Calculated properties

orthorhombic Ti3HfC4 (Cmmm, no. 65) (-1% biaxial strain in the (001) plane) was studied in PET-OMat-S (machine-learned potential), where its total energy per atom referenced to zero strain equals 3.368 meV atom⁻¹ and its avg. in-plane stress (+ = tension) equals -5.070 GPa.
orthorhombic CF3I (Cmce, no. 64) was studied in HSE06+D3(BJ), where its calculated lowest direct bandgap equals 4.852 eV and its harmonic mean of the directional hole effective masses equals 1.891 mₑ.
RbK2P (P4/mmm) (P4/mmm order with 33% unlike pairs) was studied in r²SCAN, where its volume per atom equals 49.2 Å³/atom.
Within PBEsol, MgSn4N5 (Immm) is found to have a volume per atom of 13.2 Å³/atom.
Within r2SCAN+D3(BJ), monoclinic SrCaBi4O8 (Cm, no. 8) is found to have a ΔEf of -1.91 eV per atom.
trigonal Ti3Hf3C4 (P3m1, no. 156) was studied in optPBE-vdW, where its D(E) averaged from about 0.2 eV below to about 0.2 eV above EF equals 0.468 states/eV per atom.
Within PBEsol, trigonal FrKNaAuTe2 (P3m1, no. 156) is found to have a calculated bandgap of 0.00 eV.
Ti4AlC2S (P-6m2) was studied in RPA@r2SCAN, where its ΔEf equals -1.06 eV per atom.
monoclinic BaSnO3 (P21/m, no. 11) was studied in HSE06, where its calculated bandgap equals 4.24 eV. When BaSnO3 (cubic perovskite, Pm-3m) is measured, the band gap is 2.99 eV (single crystal, 297 K, indirect, optical transmission).
hexagonal RuNi3Si2 (P-6m2, no. 187) was studied in r²SCAN, where its D(E) averaged from about 0.2 eV below to about 0.2 eV above EF equals 0.573 states/eV per atom.
Within r²SCAN, cubic Ir2ZnAl (Fm-3m, no. 225) is found to have a unit-cell parameter a of 5.999 Å, a D_calc of 14.67 g/cm^3 and an average distance from each atom to its closest neighbor of 2.598 Å.
Within r²SCAN, tetragonal Cd2GeSiN4 (I-42m, no. 121) (on the lattice of Zn2GeSiN4) is found to have an electron band mass of 0.26 mₑ.
orthorhombic PdNiPtSi2 (Pmc21, no. 26) (-1.2% biaxial strain in the (100) plane) was studied in HSE06, where its volume per atom equals 13.1 Å³/atom.
Within MACE-MPA-0 (machine-learned potential), tetragonal FeCoAl2 (I41/amd, no. 141) is found to have a volume per atom of 11.6 Å³/atom.
Ti4Ag3AuHg8 (I4/mmm) was studied in MS0, where its magnetization M equals 0.46 Bohr magnetons per atom.
Within HSE06, rhombohedral Sn2LaTaO6 (R-3, no. 148) is found to have a B0 of 64 GPa.
monoclinic CdScAlSe2Te2 (C2, no. 5) was studied in r²SCAN, where its avg. NN distance at the Cd site (4 neighbors) equals 2.773 Å.
Within r²SCAN, monoclinic Ti2Ta2Nb2C3 (C2/m, no. 12) (+1.5% biaxial strain in the (001) plane) is found to have a D(E) averaged from about 0.2 eV below to about 0.2 eV above EF of 0.527 states/eV per atom, a total energy per atom referenced to zero strain of 7.476 meV atom⁻¹ and an avg. in-plane stress (+ = tension) of 5.798 GPa.
tetragonal Ga5SiTe4 (I4/m, no. 87) was studied in r2SCAN+SOC (remark: doubtful: it includes the strain energy of another functional's geometry), where its ΔEf equals -0.11 eV per atom.
rhombohedral H6NiO3F3 (R3m, no. 160) was studied in HSE03, where its maximum spin magnetic moment on a single atom equals 1.120 μB.
Within rev-vdW-DF2+U, tetragonal Sc4SnSiS2 (I-4m2, no. 119) is found to have a D(E) averaged from about 0.2 eV below to about 0.2 eV above EF of 0.252 states/eV per atom.
monoclinic Ga3AlN2As2 (Pm, no. 6) (+2% biaxial strain in the (001) plane, other dimensions held) was studied in HSE06, where its calculated bandgap equals 0.00 eV.
Within HSEsol, orthorhombic Sc2GaSb (Cmcm, no. 63) (-2.4% uniaxial strain along [001]) is found to have a D(E) averaged from about 0.2 eV below to about 0.2 eV above EF of 0.347 states/eV per atom, a total energy per atom referenced to zero strain of 4.965 meV atom⁻¹ and a longitudinal stress in uniaxial tension (+) or compression (−) of -2.911 GPa.
hexagonal AlBN2 (P-6m2, no. 187) was studied in LAK, where its calculated bandgap equals 3.01 eV.